With r2SCAN+rVV10, we obtain for TaPaO4F2 in Pnma, orthorhombic a magnetic moment per atom of 0.00 Bohr magnetons per atom.
With r2SCAN, we obtain for CuLiP2S6 in P4_2/m, tetragonal a magnetic moment per atom of 0.00 Bohr magnetons per atom.
With r2SCAN, we obtain for KB3C3N2 in P-6m2, hexagonal a magnetic moment per atom of 0.00 Bohr magnetons per atom.
With HSE06, we obtain for Sr3La(BO3)3 in R-3 a magnetic moment per atom of 0.00 Bohr magnetons per atom.